DFT results

Crystal; Case; Theory; Remark; Result
AlHCl2* → AlHCl* + Cl* on Al/Co-terminated CoAl(110); -; rev-vdW-DF2; this method missed its lab check; "ETS − EIS, with the adsorbed reactant as initial state 0.13 eV; transition-state energy referenced to the vapor-phase reactant -2.62 eV"
dissociation of SiH3N(C(CH3)(NCH3))(CH3)* into Me-amd* and SiH3* on Ni/Si-terminated NiSi(111); Me-amd: N,N'-dimethylacetamidinate; r2SCAN+rVV10//rev-vdW-DF2; "the same calculation in rev-vdW-DF2 missed its lab check; it probably has a faster way to split"; "ETS − EIS, with the adsorbed reactant as initial state 0.80 eV; transition-state energy referenced to the vapor-phase reactant -1.93 eV"
the reaction HF* → F* + H* on Ir(111); -; RPBE//rev-vdW-DF2; -; "ETS − EIS, with the adsorbed reactant as initial state 0.77 eV; transition-state energy referenced to the vapor-phase reactant 0.74 eV"
the reaction SiHOC(CH3)(CHC(CH3)(O))* → SiOC(CH3)(CHC(CH3)(O))* + H* on Rh(111); -; RPBE//rev-vdW-DF2; -; ETS − EIS, with the adsorbed reactant as initial state 0.17 eV
HCHO* → CH2* + O* on Ni(111); -; rev-vdW-DF2; this method missed its lab check; "ETS − EIS, with the adsorbed reactant as initial state 0.82 eV; transition-state energy referenced to the vapor-phase reactant -0.20 eV"
dissociation step *SiCl(CH3)2 → *SiClCH3 + *CH3 on the (111) facet of Cu; -; RPBE//rev-vdW-DF2; -; ETS − EIS, with the adsorbed reactant as initial state 1.31 eV
CH2OH* → HCHO* + H* on W(110); -; RPBE//rev-vdW-DF2; -; ETS − EIS, with the adsorbed reactant as initial state 0.54 eV
CH2C(O)CHCHCH* → CH2C(O)CHCCH* + H* on Mo(110); -; r2SCAN+rVV10//rev-vdW-DF2; the same calculation in rev-vdW-DF2 missed its lab check; ETS − EIS, with the adsorbed reactant as initial state 0.63 eV
reaction Ru(CH2C(CH)CH2)* → Ru* + CH2C(CH)CH2* on Ru/Si-terminated CsCl-type RuSi(110); -; r2SCAN+rVV10//rev-vdW-DF2; the same calculation in rev-vdW-DF2 missed its lab check; ETS − EIS, with the adsorbed reactant as initial state 1.41 eV
C2H5* → C2H4* + H* on Pt(111); -; optB88-vdW//rev-vdW-DF2; the same calculation in rev-vdW-DF2 missed its lab check; ETS − EIS, with the adsorbed reactant as initial state 0.73 eV
the reaction CH2C* → CHC* + H* on Al/Sc-terminated Al3Sc(111); -; rev-vdW-DF2; this method missed its lab check; ETS − EIS, with the adsorbed reactant as initial state 1.01 eV
surface decomposition of SiBr3I* to SiBr3* + I* on the Si termination of NbSi2(10-12); -; rev-vdW-DF2; this method missed its lab check; "ETS − EIS, with the adsorbed reactant as initial state 0.09 eV; transition-state energy referenced to the vapor-phase reactant -0.60 eV"